DFT results

formula  symmetry  system  functional  average lattice thermal conductivity at 295 K from the Boltzmann transport equation with r2SCAN [W/mK]  κ_lat along the lowest-conductivity axis (T = 295 K, BTE, r²SCAN) [W/mK]  lattice thermal conductivity anisotropy ratio κ_max/κ_min at 295 K (BTE, r2SCAN)  average frequency-normalised phonon linewidth at 295 K (Boltzmann transport, r2SCAN) [%]  coherence fraction κ_C/(κ_P + κ_C) at 295 K from r2SCAN BTE calculations [%]
Lu2O3  Ia-3  temperature: 295  Boltzmann equation in r2SCAN  14.09  14.09  1.00  1.23  7.52